gaseous Cd(OH)⁺, singlet, cation of: hydroxocadmium by ωB97X-D3(BJ) -> d(Cd–O) 1.949 Å
gaseous Cd(OH)2 by PBE0-D3(BJ) -> Cd-O bond length (central atom to ligand) 1.958 Å, intrinsic atomic orbital charge on the central Cd 1.38 e, Bader charge of the central Cd atom 1.17 e
gaseous Cd(OH) by PBE0-D3(BJ) -> Cd-O bond length (central atom to ligand) 2.042 Å, intrinsic atomic orbital charge on the central Cd 0.73 e, Bader charge of the central Cd atom 0.58 e